Simulation summary

formula	symmetry	method	remark	net spin moment [μB/atom]
Co4Ni8Zn3Ga	P4/mmm	r²SCAN	-	0.00
Na<sub>3</sub>CrO<sub>4</sub>	Pnma, orthorhombic	r²SCAN+U	the magnetic order is undecided	0.12
ScCrTaO<sub>7</sub>	P2<sub>1</sub>, monoclinic	r²SCAN+rVV10	-	0.00
Mn<sub>3</sub>CrO<sub>2</sub>F<sub>4</sub>	Ibca, orthorhombic	r²SCAN+U	-	0.10
CoPdZn<sub>2</sub>	P4/mmm, tetragonal	r²SCAN	-	0.38
Co3Ni3C	P-3m1	r²SCAN	the magnetic order is undecided	1.10
defect chalcopyrite cadmium selenogallate	-	r²SCAN+rVV10	-	0.00
Mn<sub>3</sub>SiO<sub>8</sub>	C2/m, monoclinic	HSE	-	0.00